crystal, space group, system, method, remark, cell volume per atom [Å3/atom]
Cd3HgS4, Pmm2, -, HSE06, -, 25.7
GdScPb, "I4/mmm, #139", -, PBEsol, -, 26.8
Ti₈NiZn₃, "P4/mmm, #123", -, PBEsol, -, 15.3
Mn₆FeGaN₂, "Fm3̄m, #225", -, PBEsol, -, 9.9
NaMg2InSe4, Aem2, -, r2SCAN, -, 28.2
Cd₈Mg₂SeSTe₈, "P1, #1", at 6 GPa, PET-OMat-S (machine-learned potential), -, 30.1
AgHg2GaTe4, I-4, -, PBEsol, -, 32.1
In4GaAlSb6, Cm, -, PET-MAD-S 1.6 (machine-learned potential), -, 33.0
ZrTi3S8, R-3m, -, r2SCAN+D3(BJ), -, 20.6
Nb₂Sn₃S₂Se₈, "P3m1, #156", -, rev-vdW-DF2, -, 23.9
Co₃Mn, "P6̄m2, #187", -, r2SCAN+rVV10, doubtful, 11.4
AgZn₅, "P6̄2m, #189", -, PET-OMAD-S (machine-learned potential), -, 14.2
HgZn3STe3, R3m, -, Stillinger-Weber (force field), -, 27.1
Cs₂LiSbCl₆, "Fm3̄m, #225", -, MS1, -, 29.9
CaMgAg₃AuIn₂, "R3m, #160", "R3m-type order, 50% pairs of dissimilar atoms", SevenNet-0 (machine-learned potential), -, 21.0
Ba₂TiRuO₆, "P4/mmm, #123", "P4/mmm-type order, 33% pairs of dissimilar atoms", PET-OMat-S (machine-learned potential), -, 13.2